Simulation summary

At the HSE06 (partly with r2SCAN force constants) + T-matrix and Boltzmann transport level, Ge on Zn's site in ZnInGaO4 (space group R3m) (ordered model, charge +2, no free-carrier scattering, 1e20 defects/cm³, averaged over directions) (remark: the same calculation in r2SCAN missed its lab check on dopants that give free carriers; the defect's scattering is probably a little low; the real, disordered material conducts heat much less well; probably a little high, from the phonon mesh) shows a lattice thermal conductivity suppression (1 − κL/κL,0) at 300 K of 17 % and an added lattice thermal resistivity Δ(1/κL) at 300 K of 8.3 m K/kW.
At the HSE06 on r2SCAN geometries (VASP) level, As_Ga at the (111) CTB in GaP (gallium(III) phosphide) (space group F-43m, no. 216) (rotation-type twin, net charge 0, vs. the equivalent bulk site) (remark: not checked against measurements) shows a relative energy of the site in a hexagonally stacked layer 1.2 Å from the fault centre towards the anion-terminated face of -0.049 eV and a site energy at 2.0 Å from the fault center toward the cation face (cubic stacking) of -0.129 eV.
At the harmonic transition-state theory on r2SCAN+rVV10//rev-vdW-DF2 level, the reaction CCCC* → 2 C2* on Ni-terminated δ-Ni2Si(100) (axes b < a < c) (remark: the same calculation in rev-vdW-DF2 missed its lab check on barriers) shows a log10 k_fwd (s⁻¹) at 200 °C of 3.2, a log10 k_fwd (s⁻¹) at 300 °C of 4.8, a log10 k_fwd (s⁻¹) at 400 °C of 5.8 and a log10 of the reverse rate constant in s⁻¹ at 300 °C, per site at unit coverages of 2.1.
According to PBEsol + transition-state theory with r2SCAN vibrations, the Ni adatom on Al-terminated D513 Ni2Al3(0001) (unreconstructed surface, lowest-energy termination) (remark: the same calculation in r2SCAN missed its lab check on pure metals' adatoms; this ideal face wouldn't be stable in equilibrium) has a log10 of the defect diffusivity in cm²/s at 300 °C of -15.5, a log10 of the mass-transfer surface diffusivity δs·Ds in cm^3/s at 100 °C, stoichiometric composition of -41.6, a log10 of the mass-transfer surface diffusivity δs·Ds in cm^3/s at 300 °C, stoichiometric composition of -30.4 and a log10 of the mass-transfer surface diffusivity δs·Ds in cm^3/s at 400 °C, stoichiometric composition of -27.3.
At the hybrid DFT (HSE06) level, Ni on Al's site in alpha-Al2O3 (space group R-3c) (in its lowest form at each charge) (remark: not checked against measurements) shows an acceptor level (0/-) above Ev of 2.20 eV, a pressure coefficient of ε(0/-1) − EV of 22 meV/GPa and a pressure derivative of the (0/-1) level depth below the conduction-band minimum of 30 meV/GPa.
According to transition-state theory on ωB97M-V//PBE0-D3(BJ), the gas-phase reaction Ir(allyl)(chd) + NH3 → Ir(NH2)(chd) + propene (chd: 1,3-cyclohexadiene) (remark: not checked against measurements; the barrier from the reactants' complex may be much higher) has a log10 of the pseudo-first-order rate coefficient (s⁻¹) at 200 °C under 100 Pa of the co-reactant of -6.1, a log10 of the pseudo-first-order rate coefficient (s⁻¹) at 300 °C under 100 Pa of the co-reactant of -4.6 and a log10 of the pseudo-first-order rate coefficient (s⁻¹) at 400 °C under 100 Pa of the co-reactant of -3.6.
According to r2SCAN+rVV10, the reaction HF(g) → HF(surface, split or whole) on HF-adsorbed AlN(10-10) (surface density 4.3 HF nm⁻², no preadsorbed species) (0.93 nm² supercell) (remark: not checked against measurements) has a mean reaction energy between zero coverage and this coverage of -3.81 eV and a mean differential reaction energy over the coverage step from 3.2 per nm² to this coverage of -3.94 eV.
According to RPBE//rev-vdW-DF2, SiBrCH3/MoSi2(10-11) (hexagonal phase, Si termination) (remark: the same calculation in rev-vdW-DF2 missed its lab check; some starts fell apart, so it may be short-lived) has a formation energy referenced to gas-phase CH4, SiH4, HBr and H2 of -0.70 eV.
According to r2SCAN+rVV10, a polar o-phase (Pca21) ZrO2 (101) film with 8 layers of metal ions and vacuum on both sides (c-axis polarization, 1 H2O added to each side of the slab, in-plane cell area 37 Å²) (remark: not checked against measurements; it may have no barrier to the lower form; only metastable) has a ⟨q_Bader⟩ of cations in cation layer 7 (numbered from the surface that P points to) of 2.68 e and a ⟨q_Bader⟩ of cations in cation layer 8 (numbered from the surface that P points to) of 2.65 e.
According to HSE06 on r2SCAN geometries, a Zn atom (bonded to 4 O; 3.66 Å from the defect) at an O vacancy holding one H (charge +1; as H on metal; the missing O was bonded to 1 In, 1 Ga and 2 Zn; nearest metals Ga at 1.7 Å, In at 2.2 Å, Zn at 2.9 Å, Zn at 3.0 Å and Zn at 3.0 Å) in a-InGaZnO (In:Ga:Zn = 3:1:2) (remark: such values missed their lab check; a learned potential made the glass; includes a lasting rearrangement of the glass) has a QCC C_Q for Zn-67 of 17.8 MHz.
According to ωB97M-V//ωB97X-D3(BJ), CF3COOH⁺ → F⁺ + CF2C(O)OH in the gas phase (parent molecule: trifluoroacetic acid) (remark: not checked against measurements) has a dissociation energy D_0 of 11.05 eV.
According to DFT (r2SCAN), an O atom (bonded to 3 In; 2.78 Å from the defect) at an O vacancy holding one H (charge +1; as H on metal; the missing O was bonded to 4 In; nearest metals In at 2.0 Å, In at 2.2 Å, In at 2.8 Å, In at 3.0 Å and In at 3.6 Å) in amorphous oxide of In and Zn in the atomic ratio 5:1 (remark: not checked against measurements; a learned potential made the glass; without the cell's charged background, about 0.2 eV higher per unit of positive charge; with the core hole its sign may differ) has an initial-state chemical shift of the O 1s binding energy from its mean in the defect-free film of -0.21 eV and a defect-induced initial-state shift in the O 1s binding energy of the same atom of 0.24 eV.
According to DFT (r2SCAN), Ru migration by the vacancy mechanism in WC (space group P-6m2) (on C's site, paired with a vacancy of C) (remark: not checked against measurements; the host rearranges differently round the pair and the lone vacancy) has an impurity–vacancy binding energy (positive if attractive) of 1.27 eV.
According to DD-PBE0, the self-trapped-hole peroxide state (q = +2) in a-In-Ga-Zn-O with In:Ga:Zn = 4:1:1 (within a few Å of a VBM O site (initial bond lengths: O–Zn 1.92 and 1.92 Å, O–In 2.04 Å), EF = E_CBM, vs. pristine film) (remark: a learned potential made the glass; not checked against measurements, and a related check on crystals missed; one site in one model) has an energy required to form the defect in charge state +2 of 3.19 eV.
At the PBEsol ΔSCF on r2SCAN+rVV10 geometries level, an N atom (bonded to 2 C, and to Mo of the surface) of intact adsorbed 1,2,4-triazole on bare Mo(110) (coverage 0.89 per nm²) (remark: not checked against measurements) shows a core-level N 1s binding-energy shift (relative to N bonded to 2 C in gaseous triazole, after adding the adsorbate-free surface's work function) of -2.02 eV.
According to a collision-limit estimate on r2SCAN-D4//PBE0-D3(BJ), the gas-phase reaction Fe(CO)4(CNMe) → Fe(CO)3(CNMe) + CO (CNMe: methyl isocyanide) (remark: not checked against measurements; a ground state's spin is unsure) has a log10(k∞,max/s⁻¹) at 200 °C of 0.0, a log10(k∞,max/s⁻¹) at 300 °C of 3.5 and a log10(k∞,max/s⁻¹) at 400 °C of 6.0.
According to r2SCAN+rVV10, polar o-Hf0.5Zr0.5O2 with 6.25% of the cations replaced by Ga and 1.56% of the O sites left vacant as compensation (stress-free boundary conditions, one quasirandom Hf15Zr15Ga2O63 simulation cell, whole-cell polarization switching that swaps polar and spacer layers) (remark: not checked against measurements) has a polarization switching barrier of 43.3 meV per formula unit, a total energy change on polarization reversal with the dopant configuration frozen of 21.9 meV per formula unit and a switched charge density along c divided by two (Ps) of 45.0 μC/cm².
According to r2SCAN+rVV10, pseudomorphic Ru/Cu(100) has an in-plane misfit strain with respect to fcc (100) of the same atomic volume (positive in tension) of -5.5 %.
According to RPBE on rescaled rev-vdW-DF2 geometries, Cu in place of one Si atom in the top plane of the Si-terminated MnP-type RhSi(011) surface (axis convention b < a < c) (remark: the same calculation in rev-vdW-DF2 missed its lab check on pure metals) has an E_f(Cu_Si) with respect to solid Cu and Si of 1.71 eV and a ΔE_seg (this site minus the equivalent site at 4.2 Å depth) of -0.69 eV.
At the DD-PBE0 level, oxygen vacancy (V_O) in amorphous indium gallium zinc oxide with In:Ga:Zn = 5:1:6 (structure 4, 162 atoms per cell, EF = EC, μ = ½E(O2)) (remark: a learned potential made the glass; not checked against measurements) shows a ΔEf(min) + ΔEm(long-range) for charge state +2 of 4.09 eV.
According to RPBE, H diffusion in bulk hcp Ru (remark: the same calculation in r2SCAN missed its lab check) has a migration barrier of the interstitial H of 0.49 eV.
At the RPBE//rev-vdW-DF2 level, CH3CH2CH2(a) → CH3CH2CH(a) + H(a) on TiN(100)-N/Ti (remark: not checked against measurements) shows a reaction energy at infinite separation of the adsorbed species of 1.64 eV.
According to DFT (r2SCAN), a Si vacancy near the SiO2/4H-SiC(0001) and (000-1) interfaces (0.7 Å into the 4H-SiC from interface 1, the Si face, (0001), of 4H-SiC against SiO2, at a site bonded to 3 C + 1 O, Fermi level at the VBM of 4H-SiC, against Si) (remark: one site in one model; not converged with the cell's size; not checked against measurements) has a formation energy of the -2 charge state of 10.44 eV, a formation energy of the -3 charge state of 12.89 eV and a formation energy of the -4 charge state of 15.94 eV.
According to LAK + defect scattering theory, off-center Al on La's site in Al2La (space group Fd-3m) (remark: not checked against measurements) has a dρ_0/dc (c → 0) of 41.4 μΩ cm per at.%.
According to DFT (r2SCAN), La on Zr's site in a stack of amorphous ZrO2 between TiN(001) electrodes with 5.2 more O per nm² (N = 8.6×10¹³ cm⁻², a-ZrO2 site coordinated to 6 O, 8.9 Å from the electrode's outermost plane at interface 1) (remark: one site in one model) has a defect-induced gain in Bader electrons of the electrode of -0.39, a Bader partial charge of La of 2.16 e and a shortest bond distance from the La atom, to a neighboring O of 2.27 Å.
At the ωB97M-V/SMD//B3LYP-D4 level, the aqueous cleavage of the Si-O bond of Si(OH)3-OSO2OH (a cluster model of SiO2 in sulfuric acid) by water (helped by H3PO4) (3 additional explicit waters, etchant concentration 1 mol/L, associative mechanism, alternative to the lowest-energy path located) (remark: this method missed its lab check) shows a ΔG‡ at 25 °C (maximum rise in G from the reactants or any prior minimum) of 40.1 kJ mol⁻¹.
According to rev-vdW-DF2//r2SCAN+rVV10, the reaction Ga* + AlCl3(g) → [1 Al in Ga's place]* + GaCl3(g) at a top Ga atom (originally bonded to 3 O) on bare β-Ga2O3(010) (1.37 nm² cell) (remark: not checked against measurements; the surface is metastable, as it has a lower form) has an energy of reaction for the conversion of -1.15 eV.
According to PBEsol + a wind-force scattering model, the In solute–vacancy exchange jump into a neighboring W site of W (tungsten) (space group Im-3m, no. 229) (d = 2.74 Å, Δ(x, y, z) = (0.5, 0.5, 0.5) in fractional coordinates) (remark: the same calculation in r2SCAN missed its lab check; the calculated sign isn't robust; its sign is often wrong in transition metals) has a wind effective charge–resistivity product K for current along the hop direction (negative if the atom is pushed with the electrons) of 23 micro-ohm cm.
According to HSE06 on r2SCAN geometries, an O atom (neighbours Ga at 1.90 Å (which has 3 O), Ga at 2.14 Å (5 O), In at 2.20 Å (5 O), In at 2.21 Å (5 O); 2.29 Å from the defect) at an O vacancy (charge +1; the missing O was bonded to 1 In, 1 Ga and 2 Zn; nearest metals Ga at 1.6 Å, Zn at 1.9 Å, Zn at 2.3 Å, In at 2.7 Å and Ga at 3.5 Å) in a-InGaZnO (In:Ga:Zn = 1:3:2) (remark: not checked against measurements; a learned potential made the glass; this form is never the stable one in HSE06) has a one-third of the trace of the ¹⁷O hyperfine tensor of -47.0 MHz, an oxygen-17 principal hyperfine parameter A of smallest magnitude of -36.9 MHz, an intermediate-magnitude principal value of the ¹⁷O hyperfine tensor of -37.2 MHz and a ¹⁷O hyperfine tensor eigenvalue of greatest magnitude of -66.9 MHz.
According to PBEsol on r2SCAN+rVV10 geometries, a short-circuited Mo(110)/Hf0.5Zr0.5O2(001)/Mo(110) capacitor with a polar Pca2_1 film (t = 8 cation layers, cation-ordered, Mo (bcc) strained to lattice-match the film, abrupt monodomain model, P = 0 for cubic fluorite, 1/2 excess H per outermost cation site at the upper interface) (remark: not checked against measurements) has a ferroelectric modulation of the two-interface mean electron barrier (P↑ minus P↓) of 0.26 eV and a Eup − E_down per unit area of -0.17 J/m^2.
At the DFT (r2SCAN) level, an O atom (bonded to 4 In; 3.03 Å from the defect) at an O vacancy (charge 0; the missing O was bonded to 3 In; nearest metals In at 1.5 Å, In at 1.8 Å, In at 3.0 Å, In at 3.6 Å and In at 3.7 Å) in amorphous In2O3 (remark: such values missed their lab check; a learned potential made the glass) shows a ¹⁷O quadrupolar coupling constant C_Q of 1.94 MHz and a quadrupolar asymmetry parameter ηQ of 0.59.
At the B2GP-PLYP-D3(BJ)//ωB97X-D3(BJ) level, the gas-phase dissociative ionization e⁻ + SiF3(OPh) → SiF2(OPh)⁺ + F + 2 e⁻ (remark: not checked against measurements) shows a 0 K thermochemical threshold energy of 14.77 eV.